Sr6TeSe3S2 (C2/m) by r2SCAN+rVV10 -> Sr root mean square displacement (1D RMSD) at 0 K 0.043 Å, Te root mean square displacement (1D RMSD) at 0 K 0.038 Å, Se root mean square displacement (1D RMSD) at 0 K 0.044 Å, S root mean square displacement (1D RMSD) at 0 K 0.056 Å